TiAl2 [Cmmm], In substituting for Ti, 1 in 12 | r2SCAN+SOC | substitution energy 2.72 eV
rhombohedral TaNbVC2 [R3m, no. 160], P incorporated on the C sublattice (next to 3 Ta and 3 V), substituted fraction x = 1/14 | r²SCAN | substitution energy 1.76 eV
orthorhombic Ca2In8Ga [Cmmm, no. 65], Sn incorporated on the In sublattice (site 3 of 3), substituted fraction x = 1/24 | r²SCAN | substitution energy 0.21 eV
rhombohedral VMo4 [R-3m, no. 166], Nb incorporated on the vanadium sublattice, substituted fraction x = 1/7 | PET-MAD-S 1.6 (machine-learned potential) | substitution energy 0.34 eV
hexagonal Si3C [P-6m2, no. 187], P incorporated on the C sublattice, substituted fraction x = 1/8 | LDA | substitution energy -1.75 eV
orthorhombic MgP2 [Cmce, no. 64], Sb incorporated on the P sublattice (3-fold site), substituted fraction x = 1/48 | PET-OMat-S (machine-learned potential) | substitution energy 0.95 eV
triclinic Ba2Ru7O18 [P-1, no. 2], Sn incorporated on the Ru sublattice (site 4 of 4), substituted fraction x = 1/7 | r2SCAN+D3(BJ)-ATM (remark: doubtful: it includes the strain energy of another functional's geometry) | substitution energy -1.70 eV
orthorhombic ZrPd2Cu [Pmmn, no. 59], Ta incorporated on the Zr sublattice, substituted fraction x = 1/8 | PBEsol | substitution energy 1.05 eV